Calculated properties

(H$_3$O)$_8$HgSn$_3$Cl$_{24}$·32H$_2$O (P$\bar{1}$) by r2SCAN+rVV10 => density 2.07 g/cm³, energy above competing phases 7 meV/atom, cohesive energy 3.38 eV/atom
Na$_2$NbSbO$_6$ (R$\bar{3}$) by r2SCAN => formation energy -2.25 eV per atom